Simulation summary

| compound | symmetry | theory | result |
|---|---|---|---|
| RhAsTe | No. 29 | r²SCAN | mean Bader effective charge Q_B of Rh -0.13 e; mean Bader effective charge Q_B of As 0.03 e; mean Bader effective charge Q_B of Te 0.10 e |
| lithium barium manganese sulfide LiBaMnS3 | No. 11 | r²SCAN | mean Bader effective charge Q_B of Li 0.89 e; mean Bader effective charge Q_B of Ba 1.53 e; mean Bader effective charge Q_B of Mn 1.26 e; mean Bader effective charge Q_B of S -1.23 e |
| calcium platinum silicide CaPtSi2 | No. 63 | r²SCAN | mean Bader effective charge Q_B of Ca 1.39 e; mean Bader effective charge Q_B of Pt -1.83 e; mean Bader effective charge Q_B of Si 0.22 e |
| cesium copper manganese chloride Cs3Cu2MnCl9 | No. 164 | r2SCAN+U+rVV10 | mean Bader effective charge Q_B of Cs 0.86 e; mean Bader effective charge Q_B of Cu 0.93 e; mean Bader effective charge Q_B of Mn 1.52 e; mean Bader effective charge Q_B of Cl -0.66 e |